Calculated properties

| Compound | Symmetry | Case | Method | Remark | Result |
|---|---|---|---|---|---|
| regular near-interface Si–Si bond in SiO2/Si0.5Ge0.5(001) (Si0.5Ge0.5 pseudomorphic to Si) | - | 1.6 Å into the Si0.5Ge0.5 from interface 1, total charge 0, reaction: Si-Si + HF → Si-F + H-Si | RPBE + transition-state theory with a kT/h prefactor | one path at one site in one model; not checked against measurements | log10 of the ZPE-corrected forward rate constant in s⁻¹ at 125 °C -8.7; log10 of the ZPE-corrected forward rate constant in s⁻¹ at 400 °C 0.4 |
| single Cu adatom on Cu(111) under 1.5% biaxial tensile strain | - | - | r2SCAN+rVV10 | this method missed its lab check on metal adatoms | ΔE_ads from the free atom (negative = exothermic) -3.187 eV |
| α-PdCl2(110) slab | - | reaction Pd* + PMe3(g) → Pd(PMe3)* at a top Pd atom (originally bonded to 4 Cl), 1.55 nm² surface cell | rev-vdW-DF2//r2SCAN+rVV10 | not checked against measurements | reaction energy for uptake of the ligand -1.40 eV |
| W (tungsten) | Im-3m, cubic | freestanding 0.67-nm-thick (110)-oriented thin film, thickness: 3 atomic layers, adsorbate: F (ordered, top side only), coverage: 7 atoms/nm² | RPBE on rescaled r2SCAN geometries | not checked against measurements | E_ads per F atom (vs. ½ F2, negative = exothermic, ZPE excluded) -3.61 eV |
| α-quartz silica | P3221, trigonal | C_O-Sn_Si complex, charge -1, C1 symmetry, atom: the defect's C, with 1 Si and 1 Sn as neighbours | r2SCAN meta-GGA | - | ωE (stiffest axis, all other atoms clamped) 858 cm-1; Einstein-oscillator wavenumber ν̃_E for one atom vibrating along its second-stiffest axis in an otherwise rigid lattice 549 cm-1; single-atom vibrational frequency in the softest direction with all other atoms frozen 272 cm-1 |
| isolated Ir adatom on O-terminated TiN(111) (a full O monolayer in place of the next N layer) | - | - | r2SCAN+rVV10 | the adatom is metastable, as it's lower once it enters or rearranges the surface; an idealized termination | minimum adatom–O distance in the ground-state adsorption geometry 1.94 Å; zad − z_top(clean) at the lowest-energy site 0.78 Å; net Bader charge at the lowest-energy adsorption site 0.10 e; absolute Hirshfeld spin moment of the adatom at its most stable site 0.00 μ_B |
| NH2/NH-terminated β-Si3N4(0001) (6.0 NH2 nm⁻², 6.0 NH nm⁻²) | - | band of the C-H stretch of CH3 bonded to N (mixed with the symmetric C-H stretch of CH3 bonded to N; the 3rd highest in wavenumber of 3 such; 2 modes per cell) at the reacting site after the step N-H* + Hf(NMe2)4 → N-Hf(NMe2)3* + HNMe2, cell area 1.5 nm² | rev-vdW-DF2 | such values missed their lab check in r2SCAN+rVV10; the product may have lower forms | intensity-weighted harmonic frequency ΣI_iω_i/ΣI_i 2810 cm-1 |
| SiO2 on Si(111) | - | Si atom (bonded to 3 O at 1.61 to 1.65 Å and 1 Si at 2.45 Å; 1.2 Å from the defect's centre; 5.4 Å into the amorphous SiO2 from the interface) at an O vacancy (charge 0; 5.6 Å into the amorphous SiO2 from the interface) in a stack | HSE06 ΔSCF | atoms' shifts narrowly missed their lab check; one small model of the interface; the frozen core made Si's shifts 12% too large in test molecules | Si 2p binding energy shift with respect to the same atom without the defect -0.68 eV |